| Compound | Space group | System | Method | Relative energy vs. the P3m1 polymorph [meV per atom] |
|---|---|---|---|---|
| 2H-silicon carbide | P6_3mc, hexagonal | initial structure: wurtzite | GFN1-xTB (tight binding) | 21.96 |